DFT results

When the neutral point defect C_i in tetragonal Pt (No. 139) (under -1% of biaxial strain in the (001) plane, 27-atom cell, from the pure elements) is calculated with DFT-PBE (remark: doubtful), the defect formation enthalpy ΔHf is 2.1 eV. We ran DFT-PBE on the neutral point defect Si_i in trigonal Sn3Ge3Si2 (No. 156) (32-atom cell, from the pure elements) and found that its defect formation enthalpy ΔHf is 2.3 eV. When the neutral point defect Vac_Ti (site 1 of 3) in monoclinic Ti5Nb2N7 (No. 12) (42-atom cell, from the pure elements) is calculated with PET-OMat-S (machine-learned potential), the defect formation enthalpy ΔHf is 2.3 eV. When the neutral point defect Mo_Ta in hexagonal MoTaTe4 (No. 187) (24-atom cell, from the pure elements) is calculated with PET-OMAD-S (machine-learned potential) (remark: doubtful: it includes the strain energy of another functional's geometry), the defect formation enthalpy ΔHf is 0.3 eV. When a neutral S vacancy (site 3 of 3) in Sn3PtS7Se (R3m) (24-atom cell, from the pure elements) is calculated with r2SCAN+rVV10 (remark: doubtful: it includes the strain energy of another functional's geometry), the defect formation enthalpy ΔHf is 2.2 eV. When the neutral point defect Vac_S in cubic Al3S4 (No. 227) (56-atom cell, Al-rich) is calculated with DFT-r2SCAN (remark: doubtful: it includes the strain energy of another functional's geometry), the defect formation enthalpy ΔHf is 0.1 eV. When the neutral point defect Pt_Ni in orthorhombic PtNiSi2 (No. 26) (32-atom cell, from the pure elements) is calculated with AM05 (remark: doubtful: it includes the strain energy of another functional's geometry), the defect formation enthalpy ΔHf is -0.1 eV. When the neutral point defect Ag_La in cubic LaAg2 (No. 227) (24-atom cell, Ag-rich) is calculated with DFT-PBE (remark: doubtful: it includes the strain energy of another functional's geometry), the defect formation enthalpy ΔHf is -0.7 eV. We ran DFT-PBEsol on the neutral point defect Vac_C (next to 4 Ge) in trigonal GeSiC2 (No. 156) (under -1% of biaxial strain in the (0001) plane, 32-atom cell, from the pure elements) and found that its defect formation enthalpy ΔHf is 1.8 eV. We ran DFT-r2SCAN on the neutral point defect Sn_Si (site 1 of 7) in triclinic SnGe4Si7 (No. 1) (24-atom cell, from the pure elements) and found that its defect formation enthalpy ΔHf is 0.5 eV. When the neutral point defect Vac_Na in nitratine (NaNO3) (40-atom cell, from the pure elements) is calculated with DFT-r2SCAN (remark: doubtful: it includes the strain energy of another functional's geometry), the defect formation enthalpy ΔHf is 5.5 eV. We ran vdW-DF-C09 on the neutral point defect Vac_Cr in a sheet of CrOCl (24-atom cell, from the pure elements) (remark: doubtful: it includes the strain energy of another functional's geometry) and found that its defect formation enthalpy ΔHf is 2.9 eV. When the neutral point defect Vac_Si (site 2 of 4) in trigonal SiGe (No. 156) (32-atom cell, Ge-rich) is calculated with vdW-DF-C09 (remark: doubtful: it includes the strain energy of another functional's geometry), the defect formation enthalpy ΔHf is 2.9 eV. We ran DFT-PBE on the neutral point defect Vac_O (site 1 of 2) in hexagonal SiO2 (No. 182) (36-atom cell, O-rich) and found that its defect formation enthalpy ΔHf is 5.1 eV. We ran PET-OMAD-S (machine-learned potential) on the neutral point defect N_C in orthorhombic Ti4CN3 (No. 47) (32-atom cell, from the pure elements) and found that its defect formation enthalpy ΔHf is -1.9 eV. When the neutral point defect Vac_O in α-TeO2 (24-atom cell, Te-rich) is calculated with DFT-r2SCAN, the defect formation enthalpy ΔHf is 1.1 eV. We ran DFT (LDA) on the neutral point defect Vac_B in hexagonal NaPt3B (No. 191) (30-atom cell, from the pure elements) (remark: doubtful: it includes the strain energy of another functional's geometry) and found that its defect formation enthalpy ΔHf is 2.3 eV. When the neutral point defect Ru_Al in tetragonal RuAl2 (No. 139) (27-atom cell, Al-rich) is calculated with DFT-r2SCAN (remark: doubtful: it includes the strain energy of another functional's geometry), the defect formation enthalpy ΔHf is 4.2 eV. When the neutral point defect Vac_Ca (6-fold site) in monoclinic LiCa4GaAs4 (No. 8) (30-atom cell, from the pure elements) is calculated with DFT-PBE, the defect formation enthalpy ΔHf is 4.2 eV. We ran MACE-MPA-0 (machine-learned potential) on a neutral O vacancy (site 1 of 4) in GeSiO4 (Pc) (24-atom cell, from the pure elements) and found that its defect formation enthalpy ΔHf is 3.7 eV. We ran DFT-PBE on the neutral point defect In_i in hexagonal InAlS3 (No. 194) (30-atom cell, from the pure elements) (remark: doubtful: it includes the strain energy of another functional's geometry) and found that its defect formation enthalpy ΔHf is 3.2 eV. We ran MACE-MPA-0 (machine-learned potential) on a neutral Mg vacancy in chalcopyrite MgSiN2 (I-42d) (32-atom cell, from the pure elements) and found that its defect formation enthalpy ΔHf is 5.3 eV. When the neutral point defect H_i in demicheleite-(Cl) (BiSCl) (No. 62) (24-atom cell, from the pure elements) is calculated with PBE+D3(BJ), the defect formation enthalpy ΔHf is 1.1 eV. When the neutral point defect Vac_O (site 1 of 2) in tetragonal HfZrSi2O8 (No. 82) (24-atom cell, from the pure elements) is calculated with DFT-PBEsol, the defect formation enthalpy ΔHf is 5.8 eV.